Simulation summary

formula	symmetry	theory	result
half-Heusler TaRhSn	-	r2SCAN+rVV10	volume 19.3 Å³/atom
Cs₂CoO₃	Cmce	r2SCAN+U	formation energy -1.40 eV/atom
Ca₃Ni₄O₈	R3̄m	r2SCAN+U	volume 11.3 Å³/atom
Ni₇Cu₂Al₅	R3̄m	PBE	density 6.73 g/cm³; energy above competing phases 11 meV/atom; cohesive energy 4.61 eV/atom; states at Fermi level 0.52 per eV per atom
KMnTe₂	I4̄m2	PBE	net magnetic moment 1.00 μB/atom
Ga₂CrS₂Cl₂	Cm	r2SCAN	volume 22.9 Å³/atom
cubic Laves phase SrPd₂	-	r2SCAN	shear modulus 35 GPa; Young's modulus 93 GPa
Pb₅V₂O₁₀	P1	PBE	net magnetic moment 0.00 μB/atom